First-principles data

- CdP2 [Pna2_1, #33]: r2SCAN meta-GGA frequency of the strongest IR mode 198 1/cm, IIR of the strongest band 77.9 km/mol, total infrared intensity 309 km/mol, frequency of the highest polar LO mode 465 1/cm
- TlErP2Se6 [P21]: r2SCAN+rVV10 and r2SCAN (remark: signs depend on the cell's orientation) piezoelectric polarisation per unit strain, e34 -0.08 C m⁻², piezoelectric polarisation per unit strain, e36 -0.04 C m⁻²
- InGaTeSe [P3m1, #156]: r2SCAN+rVV10 and r2SCAN maximum longitudinal piezoelectric modulus e 0.35 C m⁻², maximum longitudinal piezoelectric strain coefficient 9.4 pC/N, maximum shear piezoelectric coefficient d 20.2 pC/N, absolute value of the hydrostatic piezoelectric charge coefficient 0.5 pC/N, max. longitudinal piezo voltage constant g 87.8 mV m/N, maximum k_t² 1.6 %
- alpha-ZrNBr: r2SCAN+rVV10 highest phonon frequency ω_max 774 1/cm, maximum ωLO(Γ) 708 1/cm, arithmetic mean of the phonon frequencies 287 1/cm, Debye temperature from the mean phonon frequency 551 K, maximum phonon gap 29 1/cm, vibrational energy at 0 K 53.4 meV atom⁻¹
- collinsite (Ca2Mg(PO4)2·2H2O), holes: r2SCAN + spin-orbit coupling peak thermoelectric power factor per relaxation time at 300 K 6.9 ×10¹⁰ W/(m K² s), peak thermoelectric power factor per relaxation time at 600 K 11 ×10¹⁰ W/(m K² s), peak thermoelectric power factor per relaxation time at 900 K 13 ×10¹⁰ W/(m K² s)
- Cm6HfO12 [R-3, #148], at 600 K: r2SCAN meta-GGA κ_lat 2.8 W/(m K), kL (no isotope scattering) 2.8 W/(m K), κ_lat (grain size 100 nm) 2.1 W/(m K), lattice thermal diffusivity 1.1 mm²/s, isochoric heat capacity per unit volume 2.71 MJ/(m³ K), heat-capacity-weighted anharmonic linewidth-to-frequency ratio in percent 4.9
- CaWO4 [P2/c]: r2SCAN meta-GGA computed spin-orbit-corrected direct band-gap energy 3.99 eV
- SrIn2Se4 [Cccm, #66]: r2SCAN+rVV10 highest phonon frequency ω_max 251 1/cm, arithmetic mean of the phonon frequencies 127 1/cm, Debye temperature from the mean phonon frequency 244 K, maximum phonon gap 0 1/cm, vibrational energy at 0 K 23.6 meV atom⁻¹, cv at 298 K 0.265 kJ/(kg K)
- B2 YbZn [Pm-3m]: r2SCAN meta-GGA superconducting critical temperature Tc at μ* = 0.10 0.00 K, superconducting critical temperature Tc at μ* = 0.16 0.00 K
- Cu2HgSnSe3S [Cm, #8]: r2SCAN meta-GGA (remark: without LO-TO splitting) highest optical phonon frequency at Γ 307 1/cm
- AgNb3O8 [Ibam, #72]: HSE06 hybrid DFT high-frequency relative permittivity 5.74, refractive index n 2.40, birefringence magnitude 0.073, normal-incidence reflectance below the band gap 0.169, high-frequency polarizability α∞ 19.7 Å³ per formula unit
- sellaite (MgF2), Mg 2p3/2 core level: HSE06 hybrid DFT core-level binding energy referenced to the VBM 45.86 eV